Computed values

HSE06 predicts that a two-dimensional structure of Hf2S2SeTe (remark: doubtful: it includes the strain energy of another functional's geometry) has a mixing energy relative to isostructural HfSSe and HfSTe sheets of -0.511 meV/atom.

PBE gives a two-dimensional structure of Hf4S4Se3Te (remark: doubtful: it includes the strain energy of another functional's geometry) a mixing energy relative to isostructural HfSSe and HfSTe sheets of -0.767 meV/atom.